Simulation summary

Task: estimate the HSE06 ΔSCF on r2SCAN+rVV10 geometries result for a surface Ga atom (bonded to 3 N, and to P of the adsorbate; 0.1 Å below the adsorbate-free surface's top heavy atom) beside intact adsorbed PH3 on clean GaN(10-10) surface (adsorbed at an areal density of 1.01/nm²) (remark: its lab check passed, but had no case like this).
Answer: ΔE<sub>B</sub>(Ga 2p3/2) relative to the substrate line 0.44 eV

Task: estimate the r2SCAN ΔSCF on r2SCAN+rVV10 geometries result for a surface Ga atom (bonded to 3 O, and to O of the adsorbate; 0.1 Å below the adsorbate-free surface's top heavy atom) beside the adsorbed product of the step H2O → OH* + H* (H2O dissociates at a bond to H) on clean (010) surface of β-Ga<sub>2</sub>O<sub>3</sub> (adsorbed at an areal density of 0.73/nm²) (remark: its lab check passed, but had no case like this; the surface is metastable, as it has a lower form; the product may have lower forms).
Answer: ΔE<sub>B</sub>(Ga 2p3/2) relative to the substrate line 0.76 eV, initial-state component of the Ga 2p3/2 binding energy shift with respect to the substrate line 0.56 eV and final-state contribution to the Ga 2p3/2 core-level shift relative to the substrate peak 0.20 eV

Q: What does HSE06 ΔSCF on r2SCAN+rVV10 geometries give for a Ga atom (in C2H7GaNO; bonded to O and N, and to 2 O of the surface) of the adsorbed product of the step O-Ga(NMe2)2* + H2O → O-Ga(NMe2)(OH)* + HNMe2 (earlier: Ga(NMe2)3 monomer binds at O-H and loses NMe2 as HNMe2) on (0001)-oriented wurtzite-phase ZnO, surface-hydroxylated to 5.6 bridging OH groups/nm² (adsorbed at an areal density of 0.92/nm²) (remark: not checked against measurements; the slab has an unscreened polarization field; the product may have lower forms)?
A: The core-level Ga 2p3/2 binding-energy shift (relative to Ga bonded to 3 N in gaseous Ga(NMe2)3) is -2.79 eV.